monoclinic AlAgP2Se6 (C2) | r2SCAN+rVV10 | elastic constant C44: 7.0 GPa | elastic constant C55: 7.2 GPa | elastic constant C66: 30.9 GPa | elastic constant C15: 0.7 GPa | elastic constant C25: -1.1 GPa | elastic constant C35: -0.2 GPa
rhombohedral CeK2CsI6 (R3) | r2SCAN+U | formation energy relative to the convex hull: 34 meV/atom | mass per unit volume: 3.49 g/cm3
CaPbMgO4 (Imma) | hybrid DFT (HSE06) | calculated bandgap energy: 2.6 eV
tetragonal SnAg4Sb (P4mm) | DFT (r2SCAN) | average volume per atom: 21 A^3/atom
triclinic C32H26CoF6N4O6 (P-1) | r2SCAN+rVV10 | hole effective mass along a direction 23° from [110]: 8.6 m₀ | hole effective mass along a direction 16° from [1−10]: 29 m₀
Ba3Pt2O9 (R-3c) | DFT (r2SCAN) | Ba 5p orbital occupancy per atom: 5.9 | band center ε_5p − EF of occupied Ba states: -11.22 eV | Pt 5d orbital occupancy per atom: 7.2 | band center ε_5d − EF of occupied Pt states: -5.20 eV | O 2p orbital occupancy per atom: 4.9 | band center ε_2p − EF of occupied O states: -2.90 eV
rhombohedral AgSbF6 (R-3) | DFT (r2SCAN) | ab-plane hole mass: 20 m₀ | c-axis hole effective mass: 6.6 m₀
triclinic Na2S2O8 (P-1) | hybrid DFT (HSE06) | calculated minimum vertical gap between the valence and conduction bands: 6.35 eV | calculated band gap including spin-orbit coupling: 6.35 eV
monoclinic WTmSr2O6 (C2/m) | r2SCAN+U | conduction-band density-of-states effective mass: 2.2 m₀ | Nc at 300 K: 8.3e+19 cm⁻³ | energy difference from the first conduction band to the next with the same spin: 0.11 eV | valence-band hole effective mass: 5.6 m₀ | valence-band density-of-states effective mass: 8.0 m₀ | effective density of states in the valence band at 300 K: 5.7e+20 cm⁻³
tetragonal Ga12ZnY3 (P4/mmm) | DFT (r2SCAN) | volume-normalized absorption cross section of a small nanosphere in water (400–700 nm): 7.7 μm²/μm³ | volume-normalized absorption cross section of a small nanosphere in water (700–1350 nm): 2.1 μm²/μm³
tetragonal AuCoLa2N (P4/mmm) | DFT (r2SCAN) | enthalpy of formation: -0.9 eV/atom
monoclinic AlGa4Ba2 (P21/m) | DFT (r2SCAN) | absorptive part of the interband relative permittivity at 3 eV: 14 | absorptive part of the interband relative permittivity at 5 eV: 4.9
trigonal Ca2H3Br (P-3m1) | r2SCAN shifted to the HSE06 gap | calculated E_onset − Eg: 0.31 eV | direct absorption onset at α = 10 μm⁻¹: 3.15 eV | α at 589 nm (direct transitions only): 0.00 per μm | ideal solar conversion efficiency of a 0.5 micron thick PV cell without phonon-assisted absorption: 5.5 %
tetragonal Rh2LaGeSi (I4mm) | DFT (r2SCAN) | bulk modulus B: 127 GPa
monoclinic Pd2NiCa8 (Cm) | DFT (r2SCAN) | absolute value of the nuclear quadrupole coupling constant of palladium: 120 MHz | highest ν_NQR(Pd): 34.9 MHz
trigonal TbFe3B4O12 (P3121) | r2SCAN+U shifted to the HSE06 gap | refractive index for 589 nm light polarised normal to the c axis: 2.01 | index of refraction for c-polarized light (589 nm): 1.92